amorphous InGaZnO4 (cooled at 270 K/ps), O atom (bonded to 2 In, 1 Ga and 1 Zn; 3.38 Å from the defect) at an O vacancy (charge +2; the missing O was bonded to 1 In, 1 Ga and 1 Zn; nearest metals Zn at 2.1 Å, In at 2.5 Å, Ga at 3.0 Å, Ga at 3.1 Å and Ga at 3.5 Å) by HSE06 on r2SCAN geometries (remark: such values missed their lab check; a learned potential made the glass) → NQCC C_Q for ¹⁷O -3.58 MHz
amorphous In2O3, O atom (bonded to 3 In; 3.81 Å from the defect) at interstitial H (charge +1; as a hydroxyl; nearest metals In at 2.7 Å, In at 2.8 Å, In at 3.1 Å, In at 3.2 Å and In at 3.2 Å) by r2SCAN (remark: such values missed their lab check; a learned potential made the glass; includes a lasting rearrangement of the glass) → NQCC C_Q for ¹⁷O 5.31 MHz, asymmetry parameter η of the electric field gradient tensor 0.44
non-crystalline Ga2O3, O atom (bonded to 3 Ga; 2.43 Å from the defect) at an O vacancy (charge +2; the missing O was bonded to 4 Ga; nearest metals Ga at 1.9 Å, Ga at 2.1 Å, Ga at 2.4 Å, Ga at 2.6 Å and Ga at 3.1 Å) by HSE06 on r2SCAN geometries (remark: such values missed their lab check; a learned potential made the glass) → NQCC C_Q for ¹⁷O 6.48 MHz
amorphous In-Ga-Zn-O (In:Ga:Zn = 2:1:1), O atom (bonded to 4 In at 2.07 to 2.63 Å), defect-free, quenched sample 5 by r2SCAN with semicore states (remark: such values missed their lab check; a learned potential made the glass) → NQCC C_Q for ¹⁷O 2.56 MHz
amorphous In-Ga-Zn-O (In:Ga:Zn = 4:2:3), O atom (bonded to 4 In; 2.74 Å from the defect) at an O vacancy holding one H (charge +1; as H on metal; the missing O was bonded to 3 In and 1 Zn; nearest metals In at 1.9 Å, Zn at 2.0 Å, In at 2.5 Å, In at 3.1 Å and Zn at 3.5 Å) by LAK on r2SCAN geometries (remark: such values missed their lab check; a learned potential made the glass) → NQCC C_Q for ¹⁷O -2.20 MHz
amorphous In-Ga-Zn-O (In:Ga:Zn = 3:2:1), O atom (of a hydroxyl; neighbours Zn at 2.06 Å (which has 5 O), Ga at 2.11 Å (5 O), In at 2.49 Å (6 O); H at 0.970 Å; 0.97 Å from the defect) at interstitial H (charge -1; as a hydroxyl; nearest metals Zn at 2.5 Å, Ga at 2.5 Å, In at 2.7 Å, In at 2.8 Å and Ga at 3.0 Å) by LAK on r2SCAN geometries (remark: such values missed their lab check; a learned potential made the glass; metals trap two of the electrons, and in HSE06 such forms are almost never as stable as charge +1) → NQCC C_Q for ¹⁷O -6.39 MHz, asymmetry parameter η of the electric field gradient tensor 0.45
amorphous Ga-Zn-O with Ga:Zn = 5:1, O atom (bonded to 3 Ga; 3.95 Å from the defect) at an O vacancy (charge 0; the missing O was bonded to 2 Ga and 2 Zn; nearest metals Zn at 1.6 Å, Ga at 1.6 Å, Zn at 2.2 Å, Ga at 2.3 Å and Ga at 3.2 Å) by r2SCAN (remark: such values missed their lab check; a learned potential made the glass; the sign means little, as η is near 1) → NQCC C_Q for ¹⁷O 4.05 MHz, asymmetry parameter η of the electric field gradient tensor 0.90
amorphous In-Ga-Zn-O (In:Ga:Zn = 1:1:4), O atom (bonded to 1 Ga and 3 Zn at 1.86 to 2.06 Å), defect-free, quenched sample 4 by r2SCAN with semicore states (remark: such values missed their lab check; a learned potential made the glass) → NQCC C_Q for ¹⁷O -2.51 MHz
amorphous In-Ga-O with In:Ga = 3:1, O atom (neighbours Ga at 1.84 Å (which has 4 O), In at 2.09 Å (6 O), In at 2.13 Å (5 O); 2.52 Å from the defect) at an O vacancy holding one H (charge +1; as H on metal; the missing O was bonded to 1 In and 2 Ga; nearest metals Ga at 1.7 Å, In at 2.2 Å, Ga at 2.4 Å, Ga at 2.7 Å and Ga at 3.5 Å) by LAK on r2SCAN geometries (remark: such values missed their lab check; a learned potential made the glass) → NQCC C_Q for ¹⁷O 4.62 MHz, asymmetry parameter η of the electric field gradient tensor 0.42
amorphous In-Ga-Zn-O (In:Ga:Zn = 10:1:1), O atom (of a hydroxyl; neighbours In at 2.12 Å (which has 6 O), In at 2.20 Å (5 O); H at 0.968 Å; 0.97 Å from the defect) at an O vacancy holding two H (charge +2; as one H on metal and a hydroxyl; the missing O was bonded to 3 In; nearest metals In at 1.8 Å, In at 2.3 Å, In at 2.3 Å, In at 3.2 Å and In at 3.6 Å) by r2SCAN (remark: such values missed their lab check; a learned potential made the glass) → NQCC C_Q for ¹⁷O -6.86 MHz, asymmetry parameter η of the electric field gradient tensor 0.65
amorphous In-Ga-Zn oxide (In:Ga:Zn = 2:2:1), O atom (bonded to 1 In, 1 Ga and 2 Zn at 1.97 to 2.20 Å), defect-free, quenched sample 4 by LAK on r2SCAN geometries (remark: such values missed their lab check; a learned potential made the glass) → NQCC C_Q for ¹⁷O 1.67 MHz
amorphous In-Ga-O with In:Ga = 1:1, O atom (bonded to 2 In and 1 Ga; 3.51 Å from the defect) at an O vacancy (charge +2; the missing O was bonded to 2 In and 1 Ga; nearest metals In at 2.2 Å, In at 2.4 Å, Ga at 2.8 Å, Ga at 3.1 Å and Ga at 3.4 Å) by r2SCAN (remark: such values missed their lab check; a learned potential made the glass; includes a lasting rearrangement of the glass) → NQCC C_Q for ¹⁷O 5.74 MHz, asymmetry parameter η of the electric field gradient tensor 0.40
amorphous In-Ga-Zn-O (In:Ga:Zn = 5:1:3), O atom (bonded to 2 In and 2 Zn; 2.96 Å from the defect) at interstitial H (charge -1; as a hydroxyl; nearest metals Zn at 2.6 Å, In at 2.8 Å, In at 2.9 Å, In at 3.1 Å and In at 3.1 Å) by HSE06 on r2SCAN geometries (remark: such values missed their lab check; a learned potential made the glass; metals trap two of the electrons, and in HSE06 such forms are almost never as stable as charge +1; includes a lasting rearrangement of the glass) → NQCC C_Q for ¹⁷O 2.78 MHz
amorphous In-Ga-Zn oxide (In:Ga:Zn = 4:1:1), O atom (bonded to 1 In, 2 Ga and 1 Zn at 1.83 to 2.39 Å), defect-free, quenched sample 1 by r2SCAN (remark: such values missed their lab check; a learned potential made the glass) → NQCC C_Q for ¹⁷O -3.74 MHz, asymmetry parameter η of the electric field gradient tensor 0.52
amorphous In-Ga-Zn-O (In:Ga:Zn = 1:3:6), O atom (bonded to 4 Zn; 2.73 Å from the defect) at interstitial H (charge -1; as H on metal; nearest metals Zn at 1.6 Å, Zn at 1.7 Å, Zn at 2.7 Å, Zn at 3.0 Å and Zn at 3.0 Å) by r2SCAN (remark: such values missed their lab check; a learned potential made the glass; usually not the lowest form at this charge) → NQCC C_Q for ¹⁷O 2.24 MHz, asymmetry parameter η of the electric field gradient tensor 0.70
amorphous In-Ga-Zn-O (In:Ga:Zn = 1:3:2), O atom (bonded to 2 Ga and 1 Zn; 3.37 Å from the defect) at interstitial H (charge -1; as H on metal; nearest metals Zn at 1.7 Å, Zn at 1.7 Å, Ga at 2.8 Å, Ga at 3.0 Å and Ga at 3.4 Å) by HSE06 on r2SCAN geometries (remark: such values missed their lab check; a learned potential made the glass; usually not the lowest form at this charge) → NQCC C_Q for ¹⁷O 6.38 MHz